Computed values

compound  space group  system  theory  remark  result
β-Si3N4(0001) with 6.0 OH and 6.0 NH per nm²  -  reaction O-H* + MoO2Br2 → O-MoO2Br* + HBr, 1.50 nm² cell  HSE06-D3(BJ)//r2SCAN+rVV10  not checked against measurements; the slab has a lower form  energy of the adsorbed products relative to the separated reactants -0.31 eV; reaction energy between isolated reactants and isolated products -0.05 eV; ΔE$_{des}$ (gaseous product) 0.26 eV
aqueous reaction HF + H4O6Si4 (SMILES O1[SiH]2O[SiH]3O[SiH]1O[SiH](O2)O3) → H5FO6Si4 (SMILES O[SiH]1O[SiH]2O[SiH](F)O[SiH](O1)O2)  -  1 mol dm⁻³ in pure water, undissociated forms, no explicit solvent  r2SCAN-D4/SMD//B3LYP-D4  checked against only a few measurements; the continuum hydrates HF too weakly  ΔG$_{rxn}$ at 25 °C -89.8 kJ mol⁻¹
bond scission of adsorbed CH$_{3}$F that gives CH$_{3}$* and F* on copper (111)  -  -  r2SCAN+rVV10//rev-vdW-DF2  not checked against measurements  Δ$_{r}$E for separately adsorbed species -0.74 eV
amorphous form of InGaZnO$_{4}$  -  O atom (bonded to 3 Ga; 2.70 Å from the defect) at an O vacancy holding one H (charge +1; as H on metal; the missing O was bonded to 1 In, 2 Ga and 1 Zn; nearest metals Ga at 1.9 Å, Zn at 2.1 Å, In at 2.3 Å, Ga at 2.5 Å and Ga at 2.9 Å)  r2SCAN  such values missed their lab check; a learned potential made the glass  NQCC C_Q for ¹⁷O 5.49 MHz; asymmetry η$_{Q}$ of the quadrupole coupling tensor 0.16
the reaction RuH(PF2)2(PF3)2* → RuH(PF2)(PF3)2* + PF2* on Ru(0001)  -  -  RPBE//rev-vdW-DF2  this method puts whole depositions too far uphill; a bond is so stretched that an adsorbate may be little more than its pieces  Δ$_{r}$E for separately adsorbed species -0.36 eV
the reaction MoH2Cp2* → MoHCp2* + H* on Mo(110) precovered with 4.6 H per nm²  -  1.75 nm² cell  optB88-vdW//rev-vdW-DF2  the same calculation in rev-vdW-DF2 missed its lab check on clean surfaces' barriers; the clean surface's value is doubtful  ΔE$_{a}$,app (covered − clean), with gas-phase reference states 0.02 eV
the bcc Mo(001) / Si-terminated fluorite CoSi2(001) junction  -  listed from the bottom up, matched at 13:9 surface cells, strained by up to 0.4%, each crystal's close-packed rows turned from the last one's by 34°  r2SCAN + Landauer transport  this method missed its lab check on sharp joins of pure metals; an idealized interface; it has moments that may be an artifact  resistance–area product (RA) 3.41 fΩ m²; average reflection probability R for electrons incident from the lower Mo side 81.9 %; mean reflection probability, electrons incident from upper CoSi$_{2}$ 70.9 %; ballistic Landauer conductance per unit area 0.2243 ×10¹⁵ S/m²
Rh(CH₃CH(CH₂)CH₃)Cl₂* → RhCl₂* + CH₃CH(CH₂)CH₃* on the Al/Rh-terminated RhAl(110) surface  -  -  optB88-vdW//rev-vdW-DF2  this method puts whole depositions too far uphill  Δ$_{r}$E for separately adsorbed species -0.14 eV
OH-terminated amorphous HfO$_{2}$ (6.7 OH nm⁻²)  -  N atom (in C8H25HfN4; bonded to 2 C and Hf; one of 2 alike) of reacted Hf(NMe2)4 (turned into C8H25HfN4 (with H from the slab, on Hf and O)), θ = 0.84 nm⁻²  r2SCAN ΔSCF on r2SCAN+rVV10 geometries  not checked against measurements; one small patch, and a learned potential made the glass; other products may be lower  N 1s CLS vs. the N site with one Hf and 2 C as bonded neighbours in gas-phase TDMAHf -0.61 eV; initial-state contribution to the N 1s core-level shift relative to N bonded to 2 C and Hf in gas-phase Hf(NMe2)4 0.25 eV; N 1s final-state shift referenced to N bonded to 2 C and Hf in gaseous TDMAHf -0.86 eV
dissociation of adsorbed CH$_{3}$N into adsorbed CH$_{2}$N and adsorbed H on the Si-terminated (021) surface of C49-TiSi$_{2}$ (indexed with a < c < b)  -  -  optB88-vdW//rev-vdW-DF2  the same calculation in rev-vdW-DF2 missed its lab check  activation barrier relative to the adsorbed reactant 0.99 eV
aqueous oxidation of the Si-Si bond of SiH(SiH3)2-SiH3 (a cluster model of silicon) by H2O2 with H3O⁺  -  1 mol dm⁻³ preassociated etchant, 3 further water molecules treated explicitly, oxidation in one elementary step  ωB97M-V/SMD//B3LYP-D4  this method missed its lab check  electronic energy of the pre-reaction complex with respect to the separated reactants -23.3 kJ mol⁻¹; electronic energy of the transition state relative to the separated reactants (2 Si-O bonds form, Si-Si breaks, O-O breaks and 2 H transfers) 92.1 kJ/mol; electronic energy of the exit-channel complex relative to the separated-reactant asymptote -517.6 kJ mol⁻¹
diamond cubic Si  Fd-3m  interstitial Zn, neutral, 1e20 defects/cm³  PBEsol (partly with r2SCAN force constants) + T-matrix and Boltzmann transport  the same calculation in r2SCAN missed its lab check; from a small supercell, whose images affect the defect strongly  lattice contribution to thermal conductivity at room temperature including boundary scattering with L$_{b}$ = 20 nm 11.4 W/m·K; lattice contribution to thermal conductivity at room temperature including boundary scattering with L$_{b}$ = 100 nm 20.3 W/m·K; lattice contribution to thermal conductivity at room temperature including boundary scattering with L$_{b}$ = 1000 nm 31.4 W/m·K
Zn and Zr co-doped wurtzite AlN (8.33% and 8.33% of cation sites, respectively)  -  (0001) film, biaxial strain ε = +3%, one Al$_{40}$Zn$_{4}$Zr$_{4}$N$_{48}$ quasirandom cell, no domain walls  r2SCAN+rVV10  -  electronic (clamped-ion) part of the piezoelectric coefficient e33 -0.35 C/m²; e33, ionic part 2.88 C/m²; clamped-ion component C33 of the elastic tensor 388 GPa
aqueous half-reaction [Ir(NH3)5(H2O)]⁴⁺ + e⁻ ⇌ [Ir(NH3)5(H2O)]³⁺  -  -  PBE0-D3(BJ)/SMD//B3LYP-D4 with 12 explicit outer waters  the method's mean absolute error on like measurements is 0.19 V  standard potential E° vs. SHE 2.15 V
Ga2O3  C2/m  β-gallia-type structure, axes b < c < a, β = 104°, in uniaxial strain normal to (001), lateral lattice held  r2SCAN  past the first instability in r2SCAN  energy relative to the unstrained structure at 10.5% tensile strain 110.5 meV atom⁻¹; energy relative to the unstrained structure at 11.2% tensile strain 125.2 meV atom⁻¹; energy relative to the unstrained structure at 11.6% tensile strain 132.5 meV atom⁻¹; energy relative to the unstrained structure at 12% tensile strain 139.2 meV atom⁻¹
gas-phase reaction GaH2(CF3) → GaH(CF3) + H  -  -  a collision-limit estimate on ωB97M(2)//PBE0-D3(BJ)  not checked against measurements  upper bound on log10(k∞/s⁻¹) at 200 °C -20.8; upper bound on log10(k∞/s⁻¹) at 300 °C -14.2; upper bound on log10(k∞/s⁻¹) at 400 °C -9.6
quartz (O$_{2}$Si)  P3$_{2}$21, #154  complex formed by substitutional S on the O site and substitutional Ga on the Si site, defect charge of +1  r2SCAN  -  Bader charge of one O atom 3.3 Å from the defect center -1.63 e; Bader charge of one O atom 3.4 Å from the defect center -1.62 e; Bader charge of one Si atom 3.7 Å from the defect center 3.25 e; avg. Bader charge (2 O sites, 4.0 Å from defect center) -1.62 e; Bader charge of one Si atom 4.2 Å from the defect center 3.25 e; Bader charge of one O atom 4.2 Å from the defect center -1.63 e
gaseous Al(NEt2)3  -  name: tris(diethylamido)aluminium  ωB97X-D3(BJ)  -  vibrational zero-point energy 11.449 eV
atomic Cl adsorbed on Si-terminated ZrSi2(021) (axes c < a < b)  -  -  rev-vdW-DF2  -  d$_{min}$(Cl–Si), adsorbate Cl to surface Si 2.20 angstrom; d$_{min}$(Cl–Zr), adsorbate Cl to surface Zr 2.68 angstrom
gas-phase reaction Zr(MeCp)2Me(OMe) + HF → Zr(MeCp)MeF(OMe) + MeCpH  -  -  transition-state theory on ωB97M(2)//PBE0-D3(BJ)  not checked against measurements; the barrier from the reactants' complex may be much higher  log10 of the pseudo-first-order rate constant in s⁻¹ at 100 Pa of co-reactant and 200 °C -4.1; log10 of the pseudo-first-order rate constant in s⁻¹ at 100 Pa of co-reactant and 300 °C -2.9; log10 of the pseudo-first-order rate constant in s⁻¹ at 100 Pa of co-reactant and 400 °C -2.1
gaseous SbOF  -  name: fluorooxoantimony  ωB97X-D3(BJ)  -  r(Sb-O) 1.780 angstrom; r(Sb-F) 1.916 angstrom; θ_F-Sb-O 103 degrees
the first intermediate in the aqueous cleavage of the Ga-Sb bond of GaCl2(H2O)-SbH2 (a cluster model of GaSb) by HBr  -  3 further explicit waters, etchant at 1 mol/L, its parts already together, a path on which the metal first binds the new group; at this point: with the bond whole and a new group other than water on the metal  ωB97M-V/SMD//B3LYP-D4  -  Ga(central)–Sb(leaving) Wiberg index 0.96; intrinsic atomic orbital partial charge on the central gallium atom 0.46 e; IAO-derived partial atomic charge on the Sb being displaced 0.17 e; bond order (Wiberg) of the new Ga–Br linkage 0.81
atomic H adsorbed on Al/Ni-terminated NiAl(110) precovered with 0.6 Ni(Cp) per nm²  -  surface cell area 1.64 nm²  RPBE//rev-vdW-DF2  the same calculation in rev-vdW-DF2 missed its lab check on clean surfaces; the clean surface's cell may differ in width  change in adsorption energy relative to the clean surface (positive = weaker binding) -0.04 eV
Al$_{2}$Cu  I4/mcm, #140  V_Al–P complex, phosphorus with 2 Cu and 4 Al in its coordination shell  r2SCAN  rough, from a coarse k-mesh  relaxation volume 2.9 Å^3